DFT results

At the PET-OMAD-S (machine-learned potential) level, monoclinic La2YFe3Si6 (C2/m) (sheared by +2.25% between the [100] and [010] axes) shows a ΔE vs. the undeformed cell of 1.131 meV atom⁻¹ and a shear component of the stress tensor of 1.221 GPa.

At the PET-OMAD-S+D3(BJ) (machine-learned potential) level, GaBr (C2/m) (on the lattice of GaCl) (remark: without LO-TO splitting) shows a highest Γ-point phonon frequency of 339 1/cm.

According to PBEsol+D3(BJ), tetragonal RbMgAgTe2 (I-4m2) has a calculated band gap of 1.64 eV.

At the evGW0@r2SCAN level, tetragonal RbAgCaH4 (I4mm) shows a calculated minimum direct energy gap of 4.009 eV.

According to PET-OMAD-S (machine-learned potential), half-Heusler LuNiSb (F-43m) (at 2 GPa) has a VRH shear modulus G of 56.04 GPa, a VRH Young's modulus of 142.3 GPa, a c11 of 206.1 GPa, a c12 of 51.08 GPa, a c44 of 45.00 GPa and a Hill-averaged Poisson ratio of 0.269.

At the PBEsol+DMFT level, tetragonal ordered Hf0.5Ti0.5Zn (P4mm) shows a largest lasting magnetic moment of any d shell in the paramagnetic regime of 0.261 μ_B, a largest unscreened (instantaneous) d-shell local moment of 1.675 μ_B and a mass enhancement m*/m of 1.170.

At the SevenNet-l3i5 (machine-learned potential) level, rhombohedral Pb2IrBiO6 (R-3) shows a ΔEf of -0.96 eV per atom.

At the DFT (PBEsol) level, orthorhombic ordered In0.75Al0.25As0.5P0.5 (Cmm2) shows a highest Γ-point phonon frequency of the simulation cell of 385.0 1/cm.

At the DFT (PBEsol) level, hexagonal Ca3Al (P-6m2) shows a minimum optical phonon frequency ω_min at the Γ point (imaginary modes negative) of 50.33 1/cm.

At the DFT-LDA level, Ba3Y2S6 (I4/mmm) shows a hole conductivity effective mass (directional harmonic mean) of 0.651 m0.

According to DFT (PBEsol), monoclinic PdPtZn10 (C2/m) has a calculated band gap of 0.00 eV.

According to PET-OMat-S (machine-learned potential), Tl2HgSiSe4 (I-42m) (+1.5% biaxial strain in the (100) plane) (remark: without LO-TO splitting) has a highest Γ-point phonon frequency of 380 1/cm.

According to HSE06 hybrid DFT, LaScIn2O6 (R-3) (-1.6% uniaxial strain along [11-20]) has a calculated minimum direct energy gap of 4.567 eV.

At the EAM (force field) level, tetragonal Zr8FeNiCo2 (P422) (remark: doubtful: it relaxed to a cell whose proportions differ from the given one's by over 8%) shows a shear sound speed (polycrystalline) of 2.255 km/s and a Debye temperature from elastic wave velocities of 288.4 K.

According to HSE06 hybrid DFT, monoclinic ZnGaAlS2O2 (C2) (-1% biaxial strain parallel to (001)) has a volume of 16.4 Å³ per atom.

At the r2SCAN meta-GGA level, monoclinic Rb2CAs2 (C2/m) shows a mean electronic dielectric constant ε∞ of 3.874 and a static refractive index n(0) averaged over directions of 1.968.